Simulation summary

Sr3V2H2O5 (space group Immm) by r2SCAN linear response, mean field → mean-field Néel temperature by linear response 578 K
Cs2Fe2O3Se (space group R32), transition: Néel by PBE+U linear response, mean field → mean-field Néel temperature by linear response 1457 K
La3BiFe4O12 (space group Pm) by r2SCAN linear response, mean field → mean-field Néel temperature by linear response 872 K
ScMnCsTe$_{3}$ (space group Cmcm) by r2SCAN linear response, mean field → mean-field Néel temperature by linear response 257 K